Task: estimate the MS-PBEl result for tungsten at the hafnium position (W_Hf) in HfCoSi (Pnma, orthorhombic) (1 of 8 replaced) (remark: doubtful: it includes the strain energy of another functional's geometry).
Answer: ΔE_sub 1.2 eV

Task: estimate the HISS+SOC result for BeZnSn2As4(100) surface (I-4, tetragonal) (slab thickness = 8.6 Å).
Answer: calculated band gap 1.4 eV

Q: What does PET-MAD-S 1.6 (machine-learned potential) give for YScAs(001) surface (P4/nmm, tetragonal) (slab thickness = 15.5 Å)?
A: The surface energy γ is 0.9 J m-2.

Q: What does r2SCAN+rVV10 give for Nb2MoNi(110) surface (P4/mmm, tetragonal) (slab thickness = 6.8 Å)?
A: The vacuum work function is 4.6 eV.

Q: What does DFT-HSE06 give for aluminum at the tin position (Al_Sn) in SnZrCl6 (R-3, rhombohedral) (1 of 4 replaced) (remark: doubtful: it includes the strain energy of another functional's geometry)?
A: The ΔE_sub is -0.4 eV.

Task: estimate the DFT-HSE06 result for Mn2Co2SiGe (P-6m2, hexagonal).
Answer: mean density of states in a window of roughly ±0.2 eV centred on E_F 0.204 states/eV per atom, spin polarization P close to the Fermi level 11.06 % and highest spin moment of any atom 3.697 μB

Q: What does DFT-r2SCAN give for Cu4CoSi2S7 (C2, monoclinic) (remark: not the ground state)?
A: The formation enthalpy is -0.6 eV per atom.

Q: What does PET-OMat-S (machine-learned potential) give for CaPd2NiGa4 (R-3m)?
A: The lowest ω_opt(Γ) (< 0 if imaginary) is 49.81 cm⁻¹.

Q: What does DFT-r2SCAN give for Ca substituting for Y in YRhPtSi2 (Cmme) (1 in 6)?
A: The unit cell dimension a is 5.813 Å, the b-axis length is 5.813 Å, the cell length c is 9.921 Å, the average distance from the impurity site to the 16 nearest atoms is 3.190 Å and the ΔV_atom/V_atom is 0.194 %.

Task: estimate the r2SCAN+D3(BJ) result for a nanosheet of TaSe2 (Cmce, orthorhombic) (2L).
Answer: mean density of states in a window of roughly ±0.2 eV centred on E_F 0.776 states/eV per atom

Task: estimate the PET-OMAD-S (machine-learned potential) result for mercury at the indium position (Hg_In) (site 4 of 4) in Ca2LaIn9 (P4/mmm, tetragonal) (1 of 18 replaced).
Answer: ΔE_sub 0.0 eV

Task: estimate the DFT (LDA) result for the neutral magnesium self-interstitial (Mg_i) in MgZr6Bi2 (P31m, trigonal) (27-atom supercell).
Answer: mean density of states in a window of roughly ±0.4 eV centred on E_F 0.832 states/eV per atom

Q: What does WC+SOC give for B2 PdCu (Pm-3m) (remark: doubtful: the average over energy may be far from the value at the Fermi level itself, and can even change the other way)?
A: The mean density of states in a window of roughly ±0.4 eV centred on E_F is 1.150 states/eV per atom.

Q: What does rVV10 give for NbSnTeS2Se (Cm, monoclinic)?
A: The volume is 27 Å³/atom.

Task: estimate the HISS result for the (100) surface of Co2Ge (Pnma) (4.9 Å film) (remark: doubtful).
Answer: spin polarization P close to the Fermi level 17.21 %

Q: What does DFT-r2SCAN give for Sr7Bi3O2 (I4/mmm, tetragonal) (remark: doubtful)?
A: The cell length c is 28.29 Å.